Simulation summary

With r2SCAN+rVV10, we obtain for WOCl4 adsorbed on the hydroxylated (0001) surface of α-Al2O3, with 15.3 bridging OH groups per nm² (molecular adsorption, coverage 0.73 nm⁻²) (remark: a bond of the surface opens) an E_def(surface) of 1.92 eV, an adsorbate strain energy (distortion/interaction analysis) of 1.84 eV, an interaction energy of the deformed adsorbate and surface of -4.85 eV, a ΔE_c,nl on adsorption (nonlocal dispersion term) of -0.48 eV, a ΔE_ZPE on adsorption of 0.02 eV and a top harmonic vibrational wavenumber of the adsorbate of 986 cm-1.

Calculations on SiMe3Cl adsorbed on bare TiN(111), ending in Ti (molecular adsorption, coverage 1.08 nm⁻²) with r2SCAN+rVV10 (remark: the slab's magnetism is unchecked; the slab's magnetism is probably much exaggerated; at best metastable, as a reacted form is lower in r2SCAN+rVV10) yield an E_def(surface) of 0.03 eV, an adsorbate strain energy (distortion/interaction analysis) of 0.24 eV, an interaction energy of the deformed adsorbate and surface of -1.19 eV and a ΔE_c,nl on adsorption (nonlocal dispersion term) of -0.43 eV.

Calculations on SiMe3(NMe2) adsorbed on amorphous SiO2 with 4.1 F per nm² (coverage 0.69 per nm², intact) with r2SCAN+rVV10 (remark: one small patch, and a learned potential made the glass; the surface is metastable, as it has a lower form) yield an E_def(surface) of 0.02 eV, an adsorbate strain energy (distortion/interaction analysis) of 0.03 eV, an interaction energy of the deformed adsorbate and surface of -0.71 eV and a ΔE_c,nl on adsorption (nonlocal dispersion term) of -0.50 eV.

Calculations on Hf(NEtMe)4 adsorbed on Si(110), with one H on each top Si atom (molecular adsorption, coverage 0.60 nm⁻²) with r2SCAN+rVV10 yield an E_def(surface) of 0.01 eV, an adsorbate strain energy (distortion/interaction analysis) of 0.06 eV, an interaction energy of the deformed adsorbate and surface of -0.73 eV and a ΔE_c,nl on adsorption (nonlocal dispersion term) of -0.55 eV.

With r2SCAN+rVV10, we obtain for SiMe3(NMe2) adsorbed on hydroxylated monoclinic HfO2(-111), with 2.3 terminal OH and 2.3 bridging OH per nm² (coverage 0.76 per nm², intact) an E_def(surface) of 0.36 eV, an adsorbate strain energy (distortion/interaction analysis) of 0.42 eV, an interaction energy of the deformed adsorbate and surface of -2.03 eV and a ΔE_c,nl on adsorption (nonlocal dispersion term) of -0.62 eV.

With r2SCAN+rVV10, we obtain for aniline adsorbed on β-Si3N4(0001) with 6.0 F and 6.0 NH per nm² (molecular adsorption, coverage 0.67 nm⁻²) an E_def(surface) of 0.03 eV, an adsorbate strain energy (distortion/interaction analysis) of 0.01 eV, an interaction energy of the deformed adsorbate and surface of -0.70 eV and a ΔE_c,nl on adsorption (nonlocal dispersion term) of -0.33 eV.

With r2SCAN+rVV10, we obtain for BuSH adsorbed on Ir(111), with a quarter layer of O in fcc hollows (2×2) (coverage 0.98 per nm², intact) an E_def(surface) of 0.16 eV, an adsorbate strain energy (distortion/interaction analysis) of 0.08 eV, an interaction energy of the deformed adsorbate and surface of -2.28 eV and a ΔE_c,nl on adsorption (nonlocal dispersion term) of -0.62 eV.

With r2SCAN+rVV10, we obtain for AlMe3 adsorbed on chlorinated rutile TiO2(110), with 2.6 terminal Cl and 2.6 bridging Cl per nm² (molecular adsorption, coverage 0.87 nm⁻²) (remark: at best metastable, as a reacted form is lower in r2SCAN+rVV10) an E_def(surface) of 1.51 eV, an adsorbate strain energy (distortion/interaction analysis) of 2.67 eV, an interaction energy of the deformed adsorbate and surface of -5.36 eV and a ΔE_c,nl on adsorption (nonlocal dispersion term) of -0.41 eV.

Calculations on AlMe2Cl adsorbed on Si0.5Ge0.5(100)-(2×1), with one Cl on each dimer atom (molecular adsorption, coverage 0.82 nm⁻²) with r2SCAN+rVV10 (remark: one random arrangement of the alloy; at best metastable, as a reacted form is lower in r2SCAN+rVV10) yield an E_def(surface) of 0.39 eV, an adsorbate strain energy (distortion/interaction analysis) of 0.18 eV, an interaction energy of the deformed adsorbate and surface of -1.08 eV and a ΔE_c,nl on adsorption (nonlocal dispersion term) of -0.37 eV.

With r2SCAN+rVV10, we obtain for BuNH2 adsorbed on W(110), with half a layer of O in threefold hollows (2×1) (molecular adsorption, coverage 0.88 nm⁻²) an E_def(surface) of 0.29 eV, an adsorbate strain energy (distortion/interaction analysis) of 0.06 eV, an interaction energy of the deformed adsorbate and surface of -1.94 eV and a ΔE_c,nl on adsorption (nonlocal dispersion term) of -0.52 eV.

Calculations on adsorbed TiBr4 on bare Cu(111) (molecular adsorption, coverage 1.14 nm⁻²) with r2SCAN+rVV10 yield an E_def(surface) of 0.23 eV, an adsorbate strain energy (distortion/interaction analysis) of 2.82 eV, an interaction energy of the deformed adsorbate and surface of -5.01 eV, a ΔE_c,nl on adsorption (nonlocal dispersion term) of -0.83 eV, a ΔE_ZPE on adsorption of -0.01 eV and a top harmonic vibrational wavenumber of the adsorbate of 298 cm-1.